Computed values

Within r2SCAN-D4//PBE0-D3(BJ), gaseous Mn(allyl)2 (remark: a ground state's spin is unsure) is found to have an energy of the sextet relative to the quartet of 27.6 kJ/mol.
Li and Ta co-doped wurtzite AlN (16.7% and 16.7% of cation sites, respectively) (no applied stress, one SQS realization with cell contents Al$_{32}$Li$_{8}$Ta$_{8}$N$_{48}$) was studied in HSE06 (remark: this method missed its lab check), where its calculated energy gap (counting any defect levels) equals 1.83 eV.
heavily antimony-doped Si$_{3}$Ge (P-4m2) with 12.5% germanium-site substitution (1.5×10²¹ cm⁻³) (ordered alloy, periodically repeated neutral dopants, lattice constants fixed at the undoped r2SCAN values, no SOC) was studied in r2SCAN (remark: not checked against measurements), where its energy of the conduction valley at 0.33 of the way from Γ to Z relative to the band edge (undoped host) equals 0.189 eV and its change on doping in the energy of the conduction valley at 0.33 of the way from Γ to Z relative to the band edge equals 0.100 eV.
the elementary step CH$_{2}$F$_{2}$* + * → CHF$_{2}$* + H* on Ir(211) was studied in harmonic transition-state theory on rev-vdW-DF2 (remark: this method missed its lab check on barriers), where its log₁₀ of the forward rate constant k$_{f}$ (s⁻¹) at 200 °C equals 9.2, its log₁₀ of the forward rate constant k$_{f}$ (s⁻¹) at 300 °C equals 9.6, its log₁₀ of the forward rate constant k$_{f}$ (s⁻¹) at 400 °C equals 9.9, its base-10 logarithm of the per-site reverse rate constant in s⁻¹ at 300 °C and unit coverages equals 2.0 and its log10 of the reaction probability per incident gas molecule at 300 °C equals -3.2.
Within ωB97M-V/C-PCM//B3LYP-D4, the aqueous cleavage of the Si-O bond of Si(CH3)(OCH3)(CH2OC(O)(C(CH3)(=CH2)))-OCH3 by acid hydrolysis with H3O⁺ (explicit solvation by 3 further H2O, 1 mol dm⁻³ etchant, by an associative mechanism) (remark: this method missed its lab check; probably too high, as the hydronium must stay beside the bond) is found to have a Gibbs free energy of activation ΔG‡ at 25 °C for the greatest climb from the reactants or any previously reached minimum of 71.6 kJ/mol and a decadic logarithm of the Eyring–Polanyi rate per bond in s⁻¹ at 25 °C with etchant at 1 mol dm⁻³ of 0.3.
An O atom (neighbours Zn at 1.94 Å (which has 4 O), Zn at 2.05 Å (4 O), Zn at 2.07 Å (4 O), In at 2.30 Å (5 O); 2.68 Å from the defect) at an O vacancy (charge +1; the missing O was bonded to 2 In and 2 Zn; nearest metals Zn at 1.8 Å, Zn at 2.3 Å, In at 2.4 Å, In at 2.6 Å and Zn at 2.8 Å) in amorphous In-Zn mixed oxide with a molar In-to-Zn ratio of 1:3 was studied in HSE06 on r2SCAN geometries (remark: a learned potential made the glass; it may ionize in a larger cell; this form is never the stable one in HSE06), where its spin-up minus spin-down s-electron count in the atomic PAW sphere equals 0.009 electrons and its p-projected spin density integrated over the atomic PAW sphere equals 0.027 electrons.
The reaction Hf(NMe2)4 → Hf(NMe2)3* + NMe2* (opening one of the surface's Si-N bonds; Hf(NMe2)4 = tetrakis(dimethylamido)hafnium) on amorphous Si$_{3}$N$_{4}$ surface with 4.3 F atoms and 4.3 NH groups per nm² (1.16 nm² supercell, gas pressure 10 Pa) was studied in transition-state theory on r2SCAN+rVV10 (remark: this method missed its lab check on sticking probabilities; crowded by its periodic images; its edge-sharing tetrahedra may be unusually reactive; one patch of a glass that a learned potential made; the product can fall back, so it assumes a further step that takes 1 s; the saddle may be that of another motion; the slab has a lower form), where its log10(net TOF / s⁻¹) at 150 °C, without competing reactions equals -1.5, its log10(net TOF / s⁻¹) at 250 °C, without competing reactions equals -4.5, its log10(net TOF / s⁻¹) at 350 °C, without competing reactions equals -6.5 and its log10(net TOF / s⁻¹) at 450 °C, without competing reactions equals -7.9.
A substitutional vanadium impurity at the Si site in 4H-SiC (lattice site of multiplicity 2 and Wyckoff letter a, bonded to 4 C, bond lengths averaging 1.88 Å) was studied in HSE06 (remark: this method missed its lab check on levels), where its 0–0 transition energy for hole capture starting from charge state -1 equals 1.95 eV, its reorganization energy for hole capture by the q = -1 defect equals 0.39 eV, its average phonon energy for hole capture in charge state -1 equals 92 meV, its lower bound on the HR factor for hole capture at charge -1 equals 4.3, its classical barrier for nonradiative hole capture in charge state -1 equals 1.52 eV and its luminescence peak if a centre of charge -1 captures a hole radiatively equals 1.55 eV.
Within ωB97M-V/SMD//B3LYP-D4, the conversion of HF and Si(NH$_{2}$)$_{2}$(SiH$_{3}$)(NHSiH$_{3}$) to SiH$_{3}$(NH$_{2}$) and SiF(NH$_{2}$)$_{2}$(SiH$_{3}$) in an aqueous medium (undissociated solutes at 1 mol L⁻¹ in pure water, no explicit solvent molecules) (remark: checked against only a few measurements; the continuum hydrates HF too weakly) is found to have a ΔG$_{rxn}$ at 25 °C of -82.6 kJ/mol and an electronic reaction energy of -75.5 kJ/mol.
A Cl atom (bonded to 2 Hf of the surface) of reacted SiMe3Cl (split into C3H9Si (on O) and Cl (on Hf)) on clean monoclinic HfO$_{2}$(001) surface (surface concentration Γ = 0.95 nm⁻²) was studied in r2SCAN+rVV10 (remark: the surface is metastable, as it has a lower form; other products may be lower), where its shortest Cl–Hf_surf bond distance equals 2.44 Å, its maximum bond length r$_{max}$(Cl–Hf_surf) equals 2.94 Å and its height above the topmost non-hydrogen atom of the adsorbate-free surface equals 0.9 Å.
Within scalar-relativistic r2SCAN, a two-atom system of uncharged Hf and Pb in free space (spin-polarized (unrestricted), lowest state found) is found to have a ⟨S^2⟩ at 1.6 Å separation of 0.74, a ⟨S^2⟩ at 1.8 Å separation of 0.38, a ⟨S^2⟩ at 2 Å separation of 0.00, a ⟨S^2⟩ at 2.2 Å separation of 0.00 and a ⟨S^2⟩ at 2.4 Å separation of 0.00.
Within r2SCAN + SOC, Ru$_{2}$NbAl (Fm$\bar{3}$m) (remark: not checked against measurements; it has a gap in HSE06, so may be no metal) is found to have a dimensionless electron–phonon coupling λ$_{el}$-ph of 0.0402, a transport electron-phonon coupling constant λ$_{tr}$ of 0.0388 and a logarithmic average phonon frequency ω$_{log}$ of 22.2 meV.